Simulation summary

amorphous InGaZnO4, O atom (neighbours Ga at 1.85 Å (which has 4 O), Ga at 1.96 Å (5 O), In at 2.16 Å (5 O)), defect-free, quenched sample 1 | r²SCAN ΔSCF (remark: not checked against measurements; a learned potential made the glass) | oxygen 1s core-level binding energy minus its mean value in the film without defects 0.50 eV
the reaction N2H4* → 2 NH2* on Mo(110) precovered with 7.1 NH per nm², 1.12 nm² cell | harmonic transition-state theory on RPBE//rev-vdW-DF2 (remark: the layer has a lower arrangement that the search missed; the search may have missed a lower arrangement of the layer) | log10 of the rate constant of the forward reaction in s⁻¹ at 200 °C 11.2 | log10 of the rate constant of the forward reaction in s⁻¹ at 300 °C 11.6 | log10 of the rate constant of the forward reaction in s⁻¹ at 400 °C 11.9 | log10(k_rev/s⁻¹) at 300 °C, per site at unit coverages -12.9
cyclo[C(CH3)CH2CH2CH2CH] adsorbed on Sc/Si-terminated ScSi(010) (axes c < a < b) | rev-vdW-DF2 (remark: the program warned about an electronic state) | change in zero-point energy upon adsorption -0.01 eV | q_ads (Bader) -0.23 e | ΔΦ_ads at an area of 1.16 nm² per adsorbate -0.45 eV | harmonic ν_max of the adsorbate 3016 cm^-1
fcc-Cu(111)/bcc-Mo(110) (4 ML)/fcc-Cu(111) junction, listed from the bottom up, matched at 10:8:10 surface cells, strained by up to 1.1%, each crystal's close-packed rows turned from the last one's by 6° then 6°, the two leads aligned | r²SCAN (remark: this method missed its lab check; an idealized interface) | adhesion energy between the molybdenum layer and the upper copper 3.59 J/m2
bond cleavage in CH2NH* yielding CH2N* and H* on the Mo/N-terminated (001) facet of β-phase Mo2N | RPBE//rev-vdW-DF2 | transition-state energy relative to the adsorbed reactant 1.28 eV | transition-state energy relative to the gas-phase reactant -0.20 eV
Si(NH2)2 + Cl⁺ + 2e⁻ channel in the electron ionization of gas-phase SiCl(NH2)2 | ωB97M-V//ωB97X-D3(BJ) (remark: not checked against measurements) | thermodynamic threshold energy at 0 K 15.62 eV
organosilicate glass (SiCOH) with one methyl group to three Si (modelled as Si30C10O55H30), one CO molecule, at one cell's lowest site, centred 2.81 Å from the nearest atom of the undisturbed glass, closest contact C to H 2.87 Å | PBE0-D3(BJ) on r²SCAN+rVV10 geometries (remark: not checked against measurements; the glass is a bond-switching model) | insertion energy (from the gas phase, negative when bound) -0.27 eV
the aqueous cleavage of the B-F bond of [B(OH)3-F]⁻ by water (helped by HF), 3 further explicit waters, etchant at 1 mol/L, dissociative path | PBE0-D3(BJ)/SMD//B3LYP-D4 (remark: this method missed its lab check) | free energy of the product complex with respect to the isolated reactants at 25 °C 26.1 kJ mol⁻¹
α-aluminium oxide (R-3c), Mg–vacancy complex (Mg_Al–V_O), charge 0, spin 1/2, about C1 symmetry, nucleus: O with 4 Al at 1.85 to 2.00 Å, 1.96 Å from the atom with the most spin | DD-PBE0 on HSE06 geometries | a_iso(¹⁷O) -37.0 MHz | anisotropic ¹⁷O hyperfine coupling constant b (A∥ = a + 2b) -5.66 MHz | ¹⁷O NQCC 2.81 MHz | spin-up minus spin-down electron count in the atom's Voronoi cell 0.038 electrons
α-cristobalite SiO2 cut along the (101) plane and hydroxylated to 4.9 Q³ Si–OH groups per nm², etch step (*O)3SiCl + H2O(g) → (*O)2SiCl(OH) + *OH (H2O breaking the Si-O back bond), 1.63 nm² cell | r²SCAN+rVV10 (remark: this method missed its lab check on barriers; a higher saddle may lie on the way) | activation energy from the adsorbed state 1.70 eV | ΔE‡ measured from the separated reactants 1.03 eV | back-reaction barrier 1.14 eV
clean W(110) surface, reacted B2H6 (split into BH3 (on W), BH2 (on W) and H (on W)), coverage 0.88 per nm² | r²SCAN on r²SCAN+rVV10 geometries (remark: other products may be lower) | work function after adsorption 4.87 eV
gas-phase ion-pair formation e⁻ + SiEt2Cl2 → SiEtCl2⁻ + C2H5⁺ + e⁻ | B2GP-PLYP-D3(BJ)//ωB97X-D3(BJ) (remark: not checked against measurements) | thermodynamic threshold energy at 0 K 9.71 eV